Calculated properties

Pb2Cd2Sn2TeSe5 in Cm
functional: PBE
remark: doubtful: it includes the strain energy of another functional's geometry
energy of mixing from PbCdSnTe3 and PbCdSnSe3 in the Cm structure: 2.713 meV/atom

SnSi2 in Imm2, (010) slab, H-terminated 18.6 Å slab
functional: PET-MAD-S 1.6 (machine-learned potential)
surface energy relative to the bulk and H2 molecules: 0.410 J/m²

Ga4PAs2Sb in Pmm2
functional: PBEsol
transverse speed of sound in a polycrystal: 2.837 km/s
elastic Debye temperature: 328.0 K

Al2Ga2Sb3Bi in Pmm2
functional: PBEsol
volume: 29.6 Å³/atom